Calculated properties

TlDy6S4 (C2/m) by DFT (r2SCAN) → shear modulus of elasticity 44 GPa, Young's modulus E 112 GPa
Sr2CuF6 (Cmce) by r²SCAN+U+rVV10 → shear modulus of elasticity 31 GPa, Young's modulus E 82 GPa
La2OBr2 (P-3m1) by r²SCAN+rVV10 → shear modulus of elasticity 18 GPa, Young's modulus E 47 GPa
HoRhO3 (Pnma) by DFT (r2SCAN) → shear modulus of elasticity 79 GPa, Young's modulus E 211 GPa
Sc2O (I4_1/amd) by DFT (r2SCAN) → shear modulus of elasticity 74 GPa, Young's modulus E 185 GPa
BiCuS (Pnma) by DFT (r2SCAN) → shear modulus of elasticity 13 GPa, Young's modulus E 37 GPa
SrYScTe4 (Pnma) by DFT (r2SCAN) → shear modulus of elasticity 23 GPa, Young's modulus E 58 GPa
Ba2TeBr2 (Pnma) by DFT (r2SCAN) → shear modulus of elasticity 10 GPa, Young's modulus E 25 GPa
Ta2CoSi2 (C2/m) by DFT (r2SCAN) → shear modulus of elasticity 128 GPa, Young's modulus E 325 GPa
CaCu9Ga4 (I4/mcm) by DFT (r2SCAN) → shear modulus of elasticity 26 GPa, Young's modulus E 73 GPa
ScAsO3 (Pnma) by DFT (r2SCAN) → shear modulus of elasticity 72 GPa, Young's modulus E 183 GPa
BaFeF4 (Cmc2_1) by r²SCAN+U → shear modulus of elasticity 24 GPa, Young's modulus E 64 GPa
La4Mg3Ni2 (P2/m) by r²SCAN+rVV10 → shear modulus of elasticity 14 GPa, Young's modulus E 38 GPa
LiCr2B6 (P6/mmm) by DFT (PBEsol) → shear modulus of elasticity 213 GPa, Young's modulus E 486 GPa
Ni7FeTa16O48 (C2/m) by r²SCAN+U → shear modulus of elasticity 94 GPa, Young's modulus E 246 GPa
Ba8V7O22 (C2/m) by r²SCAN+U → shear modulus of elasticity 45 GPa, Young's modulus E 116 GPa